Simulation summary

When trigonal Nb3SeBr6Cl in P3m1 is calculated with r2SCAN+rVV10, the nearest neighbours (Nb–Se) is 2.51 Å, the nearest neighbours (Nb–Br) is 2.56 Å and the nearest neighbours (Nb–Cl) is 2.72 Å.

When monoclinic Np(SO4)2 in C2/m is calculated with r²SCAN, the magnetisation is 0.27 T.